Simulation summary

formula & system & functional & remark & lower bound on the magnitude of the unstable-mode frequency at the transition state [cm-1] \\
\hline
α-cristobalite SiO2(101) with 4.9 single silanols per nm² & reaction O-Ta(NMe2)3(OH)* + H2O → O-Ta(NMe2)2(OH)2* + HNMe2 (co-reactant's ligand exchange; following O-H* + Ta(NMe2)5 → O-Ta(NMe2)4* + HNMe2 and then O-Ta(NMe2)4* + H2O → O-Ta(NMe2)3(OH)* + HNMe2; the grafted Ta is bonded to one O of the surface), 1.63 nm² cell & r2SCAN+rVV10 & so low a frequency is only rough & 75 \\